* cubic Ra2SmReO6 [Fm-3m]: r2SCAN nearest neighbours (Re–O) 1.97 Å, nearest neighbours (Sm–O) 2.31 Å, nearest neighbours (Ra–O) 3.03 Å
* orthorhombic Au6ZnAl2 [Fmmm]: r2SCAN nearest neighbours (Au–Al) 2.68 Å, nearest neighbours (Au–Zn) 2.70 Å
* monoclinic Ga(SO4)(OH) [C2/c]: r2SCAN nearest neighbours (H–O) 0.97 Å, nearest neighbours (S–O) 1.47 Å, nearest neighbours (Ga–O) 1.90 Å
* tetragonal HfNbZn6 [P4/mmm]: r2SCAN nearest neighbours (Nb–Zn) 2.76 Å, nearest neighbours (Zn–Zn) 2.76 Å, nearest neighbours (Hf–Zn) 2.79 Å
* monoclinic uranyl selenate [P2_1/c]: r2SCAN nearest neighbours (Se–O) 1.63 Å, nearest neighbours (U–O) 1.76 Å
* LuPdZn [P-62m]: r2SCAN nearest neighbours (Pd–Zn) 2.62 Å, nearest neighbours (Lu–Pd) 2.88 Å
* BiRuF6 [R-3]: r2SCAN nearest neighbours (Ru–F) 2.00 Å, nearest neighbours (Bi–F) 2.28 Å
* Fe5B2P [I4/mcm]: r2SCAN nearest neighbours (B–B) 1.81 Å, nearest neighbours (Fe–B) 2.15 Å, nearest neighbours (Fe–P) 2.34 Å
* monoclinic VNi2Pt2 [C2/c]: r2SCAN nearest neighbours (V–Ni) 2.49 Å, nearest neighbours (Ni–Pt) 2.55 Å
* tetragonal Mg3RhIn4 [I4/mmm]: r2SCAN nearest neighbours (Mg–In) 2.96 Å, nearest neighbours (Rh–In) 2.96 Å, nearest neighbours (Mg–Mg) 3.06 Å
* monoclinic Mg3(TeO3)2Cl2 [C2/m]: r²SCAN+rVV10 nearest neighbours (Te–O) 1.85 Å, nearest neighbours (Mg–O) 1.99 Å, nearest neighbours (Mg–Cl) 2.47 Å
* triclinic V6O7F5 [P1]: r²SCAN+U nearest neighbours (V–O) 1.77 Å, nearest neighbours (V–F) 1.97 Å
* monoclinic KNa2Tl3Br6 [C2/m]: r²SCAN+rVV10 nearest neighbours (Na–Br) 2.95 Å, nearest neighbours (K–Br) 3.16 Å, nearest neighbours (Tl–Br) 3.18 Å
* tetragonal Co5CuGa4 [P4/mmm]: r2SCAN nearest neighbours (Co–Ga) 2.46 Å, nearest neighbours (Co–Cu) 2.48 Å
* rhombohedral KNaIn2Br6 [R3]: r²SCAN+rVV10 nearest neighbours (In–Br) 2.68 Å, nearest neighbours (Na–Br) 3.01 Å, nearest neighbours (K–Br) 3.18 Å
* triclinic C7H9CuNO7P2 [P-1]: r²SCAN+rVV10 nearest neighbours (Cu–O) 1.93 Å
* cubic Mn2Al3Si [Fd-3m]: r2SCAN nearest neighbours (Mn–Si) 2.41 Å, nearest neighbours (Mn–Al) 2.54 Å
* Ca2YMoO6 [C2/m]: r²SCAN+U nearest neighbours (Mo–O) 1.93 Å, nearest neighbours (Y–O) 2.20 Å, nearest neighbours (Ca–O) 2.37 Å
* rhombohedral Y4Ag3In [R-3m]: r2SCAN nearest neighbours (Y–Ag) 3.09 Å, nearest neighbours (Y–In) 3.20 Å
* monoclinic K4Cm2(CO3)3F4 [C2]: r2SCAN nearest neighbours (C–O) 1.27 Å, nearest neighbours (Cm–F) 2.28 Å, nearest neighbours (K–F) 2.60 Å, nearest neighbours (K–O) 2.64 Å
* hexagonal Zr5Si3Bi [P6_3/mcm]: r2SCAN nearest neighbours (Zr–Si) 2.68 Å, nearest neighbours (Zr–Bi) 2.88 Å, nearest neighbours (Zr–Zr) 2.92 Å
* monoclinic Tl5PuSe4 [C2/m]: r²SCAN+rVV10 nearest neighbours (Pu–Se) 2.91 Å, nearest neighbours (Tl–Se) 2.93 Å
* cubic Ba2CaRhO6 [Fm-3m]: r2SCAN nearest neighbours (Rh–O) 1.92 Å, nearest neighbours (Ca–O) 2.25 Å, nearest neighbours (Ba–O) 2.96 Å
* orthorhombic SRO [Cmcm]: r2SCAN nearest neighbours (Ru–O) 1.95 Å, nearest neighbours (Sr–O) 2.54 Å